According to HSE06, tetragonal Au₂AgIn (I4/mmm) (in the unit cell of Au₂CuIn) has an electronic density of states near the Fermi level (within about 0.2 eV) of 0.220 states/eV per atom and an average vF of 16.47 10⁵ m/s.

At the r²SCAN level, tetragonal ZrMoNi₂Si₄ (P4mm) shows a mass density of 6.164 g/cm^3, an average nearest-neighbour interatomic distance of 2.435 Å, an a of 3.568 Å, a lattice parameter c of 8.823 Å and an average nearest-neighbor distance at the 12-coordinate Mo site of 2.723 Å.

According to GGA-PBEsol, hexagonal AgAl₃ (P6₃/mmc) has a cell volume per atom of 18 A^3/atom.

At the r²SCAN level, Ta2FeCo2 (Immm) shows an electronic density of states near the Fermi level (within about 0.2 eV) of 0.971 states/eV per atom, an electron spin polarization in an energy window around EF of -14.79 % and a largest single-site spin moment (m_max) of 2.511 μB.

At the r²SCAN level, tetragonal Cd₂TeSO₈ (P4̄m2) (P = 0.5 GPa) (remark: doubtful: the cell may not be fully relaxed) shows a directionally averaged hole effective mass (harmonic mean) of 5.179 m_e.

At the r²SCAN level, tetragonal ScNi₆Bi (P4/mmm) shows a cell volume per atom of 13 A^3/atom.

According to SevenNet-l3i5 (machine-learned potential), rhombohedral SrIn₂As₂ (R3̄m) (remark: without LO-TO splitting) has a highest Γ-point phonon frequency of 177 1/cm.

At the HSE06+D3(BJ) level, triclinic C₁₇H₁₃F₃O₅S (P1̄) (P = 2 GPa) (remark: doubtful: the cell isn't fully relaxed) shows a calculated min. direct gap of 2.458 eV.